Simulation summary

Compound & Case & Theory & Remark & Reaction energy (from the separated reactants to the separated products) [eV] \\
\hline
amorphous HfO2 with 6.7 OH per nm² & reaction [C4H9S]* + HfCpCl3 → Cl* + [C4H9S]Hf(C5H5)Cl2 (HfCpCl3 = trichloro(cyclopentadienyl)hafnium) at a full inhibitor layer of butanethiol (bound by BuSH + OH* → C4H9S* + H2O; 3.3 per nm²), less one molecule per cell,, 1.19 nm² cell & optB88-vdW//r2SCAN+rVV10 & not checked against measurements; one patch of a glass that a learned potential made & 0.73 \\